We ran r²SCAN on TiCuRbSe2S (Cmcm, No. 63) and found that its ω_p is 0.67 eV, its root-mean-square Fermi velocity is 2.18 ×10⁵ m/s, its product of electrical resistivity ρ and carrier mean free path λ is 272 ×10⁻¹⁶ Ω m², its min. plasma freq. is 0.14 eV, its Drude plasma energy (maximum over directions) is 1.08 eV and its ρλ product along the best axis is 108 ×10⁻¹⁶ Ω m².